Simulation summary

MoYSbO$_{6}$ (#113) by HSE06 → calculated bandgap energy 3.7 eV